Calculated properties

The (11-20) surface of Sc2CS (space group P63/mmc) (5.1 Å film) was studied in r²SCAN+rVV10, where its γ_surf equals 2.1 J m-2.
Within r2SCAN, the (110) surface of Nb4VIr5 (space group P4/mmm) (6.0 Å film) is found to have a γ_surf of 2.9 J m-2.
A neutral H interstitial in TiPtCuAl (space group F-43m) (32-atom cell, from the pure elements) was studied in rev-vdW-DF2 (remark: doubtful: it includes the strain energy of another functional's geometry), where its ΔEf equals 0.7 eV.
Within r2SCAN, LaYSn2Sb2O12 (space group P31m, no. 157) is found to have an E_f of -2.4 eV/atom.
IrCo2Al4 (space group Cmmm, no. 65) was studied in r2SCAN, where its atomic volume equals 13 Å3/atom.
A (10-10)-oriented surface of Y3NiAl3Ge2 (space group P-62m, no. 189) (6.0-Å-thick slab) was studied in HSE06, where its theoretical electronic band gap equals 0.0 eV.
Within PBEsol, a neutral Mg vacancy (site 3 of 4) in Mg7CuO8 (space group P4/mmm) (32-atom cell, from the pure elements) (remark: doubtful: a missing or small moment may come from starting with too little spin, or none) is found to have a ΔEf of 6.8 eV.
KBr2 (space group C2/m, no. 12) was studied in HSE06 (remark: doubtful: it includes the strain energy of another functional's geometry), where its E_f equals -1.3 eV/atom.
Within optPBE-vdW, a neutral La vacancy in Sr2LaMn2O7 (space group I4mm) (48-atom cell) (remark: doubtful: the average over energy may be far from the value at the Fermi level itself, and can even change the other way) is found to have a N(E) within ~0.4 eV of EF of 0.105 states/eV per atom.
Neutral S on the Te site (site 4 of 5) in Cd2Zn4STe5 (space group P1, no. 1) (24-atom supercell) was studied in evGW0@PBEsol, where its theoretical maximum bandgap in the neighbourhood of the Fermi energy equals 1.663 eV and its theoretical ε(lowest unoccupied) − ε(highest occupied) equals 1.663 eV.
Within HSEsol, a neutral missing O atom (site 3 of 4) in CaCuW2O8 (space group P-1, no. 2) (36-atom supercell) (remark: doubtful) is found to have a theoretical maximum bandgap in the neighbourhood of the Fermi energy of 1.492 eV.
Within LAK, VSn2O6 (space group C2/m, no. 12) is found to have a total magnetic moment per atom of 0.1 μB per atom.
Within HISS, TaNiSi (space group Pnma) is found to have an atomic volume of 13 Å3/atom.
Within PBEsol, a neutral missing Mg atom (8-fold site) in Mg4Y5Ag (space group P4/mmm, no. 123) (relative to the pure elements, supercell of 40 atoms) is found to have a ΔEf of 1.6 eV.
Within LDA, a neutral missing In atom (next to 1 Ga, 1 S and 2 Se) in In3GaSe2S2 (space group Cm, no. 8) (24-atom supercell) is found to have a net spin magnetisation per cell of 0.982 μB and a largest single-site spin moment (m_max) of 0.257 μB.
Within RS-DDH, 15R-silicon carbide (space group R3m, no. 160) is found to have a theoretical maximum bandgap in the neighbourhood of the Fermi energy of 2.983 eV and a theoretical ε(lowest unoccupied) − ε(highest occupied) of 2.983 eV. When it is measured, the band gap is 3.0 eV (15R, indirect).
Within HSE03, an isolated sheet of InSb2Te4 (space group R-3m, no. 166) (2L) is found to have a work function of 4.6 eV.
Pd3Ag2Sn (space group Cmmm, no. 65) was studied in PBEsol, where its N(E) within ~0.2 eV of EF equals 0.259 states/eV per atom, its arithmetic mean of the Voigt and Reuss shear moduli equals 50.84 GPa, its VRH-averaged elastic modulus E equals 137.2 GPa, its Poisson's ratio (Voigt–Reuss–Hill average) equals 0.350, its isotropic aggregate VP equals 4.420 km/s and its polycrystalline transverse sound velocity equals 2.124 km/s.
A (100)-oriented surface of MgPt2Al (space group I4/mmm, no. 139) (4.1-Å-thick slab) was studied in vdW-DF3-opt2 (remark: doubtful), where its N(E) within ~0.2 eV of EF equals 0.487 states/eV per atom.
Within r2SCAN, a (100)-oriented surface of IrF4 (iridium tetrafluoride) (space group Fdd2, no. 43) (9.4-Å-thick slab) is found to have an ionisation energy of 7.4 eV.
A Pd-for-Cu substitution (site 1 of 2) in YbCu2 (space group P63/mmc, no. 194) (1 in every 24 substituted) was studied in PBEsol (remark: doubtful: the average over energy may be far from the value at the Fermi level itself, and can even change the other way), where its N(E) within ~0.4 eV of EF equals 2.856 states/eV per atom.
A (010)-oriented surface of W7Ag (space group Cmmm, no. 65) (4.4-Å-thick slab) was studied in vdW-DF3-opt1, where its work function equals 4.7 eV.
Within PET-OMat-S (machine-learned potential), NbVMo2F12 (space group I4/mmm) (remark: not the ground state; doubtful: the cell and its end members may not have kept one structure) is found to have an energy of mixing ΔE_mix (reference states: VMoF6 and NbMoF6, both in space group P4/mmm) of -32.61 meV atom⁻¹.
Within LDA, Al substituting for Pb in TiPdPb (space group F-43m) (1 in 8) is found to have a theoretical ε(lowest unoccupied) − ε(highest occupied) of 0.000 eV.